## RaMgAsH [P3m1]
r2SCAN results
direction-averaged hole mass m_h (harmonic mean): 0.896 m₀
shear modulus (VRH average): 27.12 GPa
polycrystalline Young's modulus (Hill): 66.61 GPa
single-crystal elastic constant C11: 92.19 GPa
single-crystal elastic constant C12: 33.99 GPa

## lutetium scandium gallium nitride Lu2Sc3Ga2N7 [I4mm]
r2SCAN results
direction-averaged hole mass m_h (harmonic mean): 0.340 m₀

## Na2LiSbS4 [I-4]
WC results
direction-averaged hole mass m_h (harmonic mean): 1.335 m₀

## hcp Ar [P63/mmc]
LDA (VWN) results
remark: doubtful
direction-averaged hole mass m_h (harmonic mean): 3.498 m₀

## rh-indium(III) oxide, -3% uniaxial strain along [1-100]
PBEsol results
remark: doubtful
direction-averaged hole mass m_h (harmonic mean): 1.385 m₀

## Cs4KCuO2Te [P4/mmm]
r2SCAN results
remark: doubtful
direction-averaged hole mass m_h (harmonic mean): 2.296 m₀

## C4H6N4O3S2 [P-1], -1.5% biaxial strain in the (100) plane
rVV10 results
remark: doubtful
direction-averaged hole mass m_h (harmonic mean): 5.437 m₀

## C14H18Ag2Cl4N2 [C2/m], -1.5% biaxial strain in the (001) plane
r2SCAN+D3(BJ) results
direction-averaged hole mass m_h (harmonic mean): 2.376 m₀
energy relative to the unstrained structure: 0.459 meV per atom
average in-plane stress (σ_xx + σ_yy)/2 (tensile > 0): -0.435 GPa